Calculated properties

Task: estimate the LAK on r2SCAN geometries result for an O atom (bonded to 2 In and 1 Zn at 1.90 to 2.14 Å) in low-density amorphous InGaZnO4 (4.75 g/cm³) (defect-free, quenched sample 1) (remark: such values missed their lab check; a learned potential made the glass).
Answer: C_Q(¹⁷O) 4.42 MHz

Q: What does r2SCAN+rVV10 give for the etch step (*O)2SnF2 + HF(g) → (*O)SnF3···*OH (HF adding across the Sn-O back bond; once the site has reacted with 1 HF; Sn in place of the reacting Si atom; the site also has a dative bond to *OH) on α-cristobalite SiO2 cut along the (101) plane and hydroxylated to 4.9 Q³ Si–OH groups per nm² (1.63 nm² cell) (remark: not checked against measurements)?
A: The ΔE_ads prior to reaction (< 0 when bound) is -0.66 eV, the product energy minus the sum of the isolated reactant energies is -0.81 eV and the ΔE_r for the best of the sites examined (separated reactants to product) is -0.91 eV.

Q: What does rev-vdW-DF2 give for the cyclo-C(CHC)CH(O)CCHCHCH adsorption structure on Ru(10-15)?
A: The d(C_ads–Ru_surf), shortest is 1.98 Å, the d(O_ads–Ru_surf), shortest is 2.01 Å, the maximum C–C bond distance in the adsorbate is 1.53 Å and the r(C–O) within the adsorbate is 1.42 Å.